Formula & System & Theory & Remark & Result \\
\hline
monoclinic HfO$_2$ & C$_{\mathrm{O}}$-S$_{\mathrm{O}}$, charge state +2, 3-fold coordinated O site, C1 symmetry & HSE06 at r²SCAN's lattice & the structure may be metastable in r2SCAN & bond length C-O (at the defect) 1.495 Å \\
(2×2)-O/Ru(0001) (0.25 ML, hcp hollow) & C atom (bonded to O, and to Ru of the surface) of intact adsorbed CO, coverage 0.99 × 10¹⁴ cm⁻² & r²SCAN+rVV10 & - & bond length C-O 1.15 Å; bond length C-Ru (to the surface) 1.89 Å; height above the adsorbate-free surface's top heavy atom 0.8 Å \\
low quartz (O$_2$Si) & C$_{\mathrm{i}}$, C1 geometry, q = 0 & RPBE at r²SCAN's lattice & - & bond length C-O (at the defect) 1.238 Å \\
pristine Mo(110) & C atom (in C10H14CuO4; bonded to O and 2 C, and to 2 Mo of the surface) of the adsorbed product of the step Cu(acac)2 → Cu(acac)* + acac*, coverage 0.89 × 10¹⁴ cm⁻² & r²SCAN+rVV10 & the product may have lower forms & bond length C-O 1.45 Å; bond length C-C 1.52 Å; shortest bond length C-Mo (to the surface) 2.44 Å; longest bond length C-Mo (to the surface) 2.50 Å; height above the adsorbate-free surface's top heavy atom 2.0 Å \\
p(2×2)-O/Ir(111) (0.25 ML, fcc hollow) & C atom (bonded to O, and to Ir of the surface) of intact adsorbed CO, coverage 0.98 × 10¹⁴ cm⁻² & r²SCAN+rVV10 & - & bond length C-O 1.14 Å; bond length C-Ir (to the surface) 1.84 Å; height above the adsorbate-free surface's top heavy atom 0.8 Å \\
amorphous Al$_2$O$_3$ surface at a coverage of 7.2 OH per nm² & C atom (bonded to O and Ru; one of 2 alike) of intact adsorbed RuCpEt(CO)2, coverage 0.90 × 10¹⁴ cm⁻² & r²SCAN+rVV10 & one small patch, and a learned potential made the glass; the surface is metastable, as it has a lower form & bond length C-O 1.15 Å; bond length C-Ru 1.86 Å; height above the adsorbate-free surface's top heavy atom 3.0 Å \\